According to DFT-r2SCAN, Fe<sub>2</sub>CdMgS<sub>5</sub> [P3m1, No. 156] has a crystallographic density D<sub>x</sub> of 3.65 g/cm^3, a decomposition energy (negative if stable) of 80 meV atom⁻¹ and an E<sub>coh</sub> of 3.76 eV/atom.
According to r2SCAN+D4, S<sub>2</sub>O<sub>3</sub>Br<sub>3</sub> [P1, No. 1] has a ΔE<sub>f</sub> of -0.56 eV/atom.